| formula | symmetry | system | functional | E_vac − EF [eV] |
|---|---|---|---|---|
| Ta3Tc | P4/mmm, No. 123 | (114) facet | DFT (r2SCAN) | 3.81 |
| Ca2Pd3Zn | R-3m, No. 166 | (01-15) facet | DFT (r2SCAN) | 3.23 |
| As2CaPd4 | P4_2/mnm, No. 136 | (211) facet | DFT (r2SCAN) | 4.38 |
| ordered Hf0.5Ti0.5Pt2Zn | P4/mmm, No. 123 | (112) facet | DFT (r2SCAN) | 4.49 |